DFT results

We ran LAK on r2SCAN geometries on an O atom (bonded to 2 In and 2 Zn; to 3 In and 2 Zn without the defect; 2.98 Å from the defect) at an O vacancy (charge 0; the missing O was bonded to 3 In; nearest metals In at 1.7 Å, In at 2.3 Å, In at 2.5 Å, In at 3.0 Å and In at 3.2 Å) in amorphous indium zinc oxide with an atomic In:Zn ratio of 2:1 (remark: such values missed their lab check; a learned potential made the glass; the structure isn't a minimum in HSE06) and found that its C_Q(¹⁷O) is 3.90 MHz.